Calculated properties

crystal & system & method & remark & result \\
\hline
InGaZnO$_4$ in the amorphous state & Zn atom (bonded to 4 O at 1.88 to 2.02 Å), defect-free, melt-quenched sample 3 & r2SCAN with semicore states & such values missed their lab check; a learned potential made the glass & C_Q (e²qQ/h) of ⁶⁷Zn 19.1 MHz \\
Si adatom on the CrB-type ZrSi(111) surface with mixed Si/Zr termination & most stable bulk-truncated termination & DFT-r2SCAN & not checked against measurements; the path runs obliquely to this direction & attempt frequency ν$_0$ (Vineyard) across [1$\bar{1}$0] 5.3 THz; absolute value of the imaginary vibrational frequency at the transition state, across [1$\bar{1}$0] 4.4 THz \\
freestanding (112)-oriented tetragonal HfO$_2$ (P42/nmc) thin film with a thickness of 4 cation layers & Miller indices referred to a 3.6 × 3.6 × 5.2 Å cell, clean surface & PBEsol on r2SCAN+rVV10 geometries & not checked against measurements & bulk energy difference ΔE, parent phase minus monoclinic (P21/c) phase 134.8 meV per cation \\
free-standing wurtzite (P6_3mc) ZnO(11$\bar{2}$0) slab with 10 cation layers & peroxo groups on both surfaces from 1 additional O per 29 Å² on each & r2SCAN+rVV10 & not checked against measurements & E$_{surf}$ (mean of both faces, relative to the crystal and free O2 at 0 K) 1.8 J/m²; excess energy over bulk wurtzite (space group P63mc) and isolated O$_2$ at 0 K 332.7 meV per cation; adsorption energy per O atom as peroxide, relative to the bare film and O$_2$ (negative if favorable) 0.876 eV; size of the vacuum-level shift from one face to the other 0.00 eV; ΔIP vs. bare film (bulk VBM reference, mean of both surfaces) 0.43 eV \\